| formula | symmetry | case | theory | remark | ε$_{zz}$ (z normal to the (111) plane) [%] |
|---|---|---|---|---|---|
| cubic TaCo$_{2}$ | Fd$\bar{3}$m | biaxial ε$_{∥}$ = -0.5%, (111) plane | PBEsol | doubtful | 0.379 |